DFT results

r²SCAN+SOC run on tetragonal Zr4IrPt in P4/mcc, neutral missing iridium atom (VIr), relative to the pure elements, supercell of 24 atoms (remark: doubtful: it includes the strain energy of another functional's geometry) finished: E_f = 3.6 eV
r²SCAN+D3(BJ) run on monoclinic TiZr2TaSe8 in C2/m, arsenic on the selenium site (AsSe) (site 1 of 4), 1-in-16 replacement finished: N(E) within ~0.4 eV of EF = 0.314 states/eV per atom
DFT-HSE06 run on tetragonal KNa2VO4 in I-42m, barium on the sodium site (Ba_Na), 1-in-8 replacement (remark: doubtful: it includes the strain energy of another functional's geometry) finished: substitution energy = 0.3 eV
DFT-PBEsol run on CoO8Cl2, atomically thin sheet finished: ionization potential (IP) = 6.9 eV
HSEsol run on MgZrIrCo in F-43m, Pt substituting for Co, 1 in 8 finished: N(E) within ~0.4 eV of EF = 0.355 states/eV per atom, spin polarisation near the Fermi level = 0.58 %, largest single-site spin moment (m_max) = 1.623 Bohr magnetons
PET-OMat-S (machine-learned potential) run on monoclinic AuCu4Ag2In2 in C2/m finished: elastic Debye temperature θD = 194.4 K
DFT-PBEsol run on NaPbIrH6 in F-43m, (110) surface, 5.2 Å film finished: ionization potential (IP) = 4.7 eV
PET-MAD-S 1.6 (machine-learned potential) run on tetragonal Ca2Ga7Ge in P-4m2, neutral missing gallium atom (VGa) (site 3 of 5), relative to the pure elements, supercell of 30 atoms finished: E_f = 0.4 eV
SevenNet-l3i5+D3(BJ) (machine-learned potential) run on tetragonal MgAlGaSnAs4 in I-4 finished: G_Hill = 18.61 GPa, Young's modulus (Voigt–Reuss–Hill average) = 50.52 GPa, highest Gamma-point phonon wavenumber of the calculated cell = 323.5 cm-1, alloy formation enthalpy from the I-42m parent compounds MgGa2SnAs4 and MgAl2SnAs4 = -1.740 meV atom⁻¹, Poisson's ratio νH in the Hill approximation = 0.358, longitudinal wave velocity of the polycrystalline aggregate = 4.344 km/s
DFT-r2SCAN run on CdHg4Se3Te2 in Imm2, (100) surface, 8.9 Å film finished: average nearest-neighbor distance = 2.653 angstrom, slab thickness d between the centres of the outermost atoms = 7.713 angstrom, minimum distance between any two atoms = 2.589 angstrom
DFT-HSE06 run on tetragonal TiIrCoAl in P4mm, nickel on the iridium site (NiIr), 1-in-8 replacement finished: N(E) within ~0.4 eV of EF = 0.357 states/eV per atom
DFT-r2SCAN run on Sr3Ag8In3 in C2/m, neutral Ag vacancy (6-fold site), 28-atom cell finished: N(E) within ~0.4 eV of EF = 0.438 states/eV per atom
r²SCAN+D3(BJ) run on 3R-YCuO2, tungsten on the copper site (WCu), 1-in-13 replacement finished: total spin magnetic moment of the cell = 1 Bohr magnetons, largest single-site spin moment (m_max) = 0.311 Bohr magnetons
LDA+U run on PuBr3 in Cmcm finished: magnetization M = 1.3 μ_B/atom
DFT-r2SCAN run on orthorhombic HfRhAs in Pnma, phosphorus on the arsenic site (PAs), 1-in-8 replacement finished: substitution energy = -0.8 eV
r²SCAN+SOC run on Cr3Si-type V3Pt, lead on the vanadium site (Pb_V), 1-in-24 replacement finished: substitution energy = 2.3 eV
DFT-r2SCAN run on monoclinic LiSb3O8 in P21/c, neutral missing lithium atom (VLi), periodic cell with 48 atoms finished: average outward displacement of the defect's nearest neighbors = 0.035 angstrom, maximum change in position of a host atom = 0.045 angstrom
DFT-HSE06 run on GaAlNP in Cm, Sb substituting for P (site 2 of 3), 1 in 9 (remark: doubtful: it includes the strain energy of another functional's geometry) finished: substitution energy = 2.7 eV
DFT-r2SCAN run on triclinic Pd13Ni2 in P-1, neutral missing palladium atom (VPd) (site 4 of 7), Ni-rich environment, 30 atoms per supercell finished: E_f = 1.3 eV
DFT-HSE06 run on tetragonal Ca2Pt4Ga3Al in P-4m2, neutral interstitial calcium (Ca_i), relative to the pure elements, supercell of 30 atoms (remark: doubtful: it includes the strain energy of another functional's geometry) finished: E_f = 3.3 eV
DFT-HSE06 run on V7W6 in R-3m, (10-11) surface, 8.4 Å film finished: WF = 4.3 eV
evGW0@r²SCAN run on LiHfPtAl in F-43m, neutral Pt vacancy, 32-atom cell finished: calculated max. energy gap near EF = 0.958 eV, calculated highest occupied to lowest unoccupied eigenvalue gap = 0.958 eV
HISS run on Ti3Pd4 in R-3 finished: N(E) within ~0.4 eV of EF = 0.511 states/eV per atom
DFT-PBEsol run on Cu2Sb2S5, atomically thin sheet finished: N(E) within ~0.4 eV of EF = 0.532 states/eV per atom
DFT-PBEsol run on orthorhombic NbIr in Pmma, (1 0 0) surface, 6.8 Å thin film finished: WF = 4.7 eV
AM05 run on monoclinic ScHf2TaC4 in P2/m, neutral scandium-on-tantalum antisite (ScTa), relative to the pure elements, supercell of 32 atoms (remark: doubtful: it includes the strain energy of another functional's geometry) finished: E_f = 1.3 eV
GW (G₀W₀@r²SCAN) run on triclinic Bi4Ta2O11 in P-1, cadmium on the bismuth site (CdBi) (site 3 of 4), 1-in-8 replacement finished: calculated max. energy gap near EF = 2.206 eV, calculated highest occupied to lowest unoccupied eigenvalue gap = 1.065 eV
r²SCAN+D3(BJ) run on triclinic Na2MgH4S2O8 in P-1, arsenic on the oxygen site (AsO) (site 4 of 4), 1-in-16 replacement finished: lattice constant a = 5.169 angstrom, length of lattice vector b = 5.862 angstrom, length of lattice vector c = 7.893 angstrom, average distance from the impurity site to the 3 nearest atoms = 2.224 angstrom, relative change in volume per atom = 7.627 %
DFT-r2SCAN run on orthorhombic Au4Cu3In in Fmmm finished: mean atomic volume = 16 Å3/atom
DFT-PBEsol run on tetragonal gadolinium ditelluride (GdTe2) in P4/nmm, (1 0 0) surface, 4.4 Å thin film finished: largest single-site spin moment (m_max) = 6.954 Bohr magnetons
OFR2 run on orthorhombic SnSi4 in Imm2, indium on the tin site (InSn), 1-in-10 replacement (remark: doubtful: it includes the strain energy of another functional's geometry) finished: substitution energy = 0.4 eV
DFT-PBEsol run on tetragonal TiCoPtGa in I-4m2 finished: mean atomic volume = 13 Å3/atom